Computed values

1. Ca$_4$CoSn$_8$ (space group Pmm2): r2SCAN permittivity at 633 nm (ε1) -11, permittivity at 633 nm (ε2) 14